{"formula": "SiMe3Cl adsorbed on bare rutile GeO2(110)", "case": "associative (non-dissociative) adsorption at 0.93 nm⁻²", "xc": "ωB97M-V//r2SCAN+rVV10", "remark": "not checked against measurements; depends on the slab's thickness; at best metastable, as a reacted form is lower in r2SCAN+rVV10", "adsorbate binding energy E_b (more negative = stronger binding) [eV]": -1.08}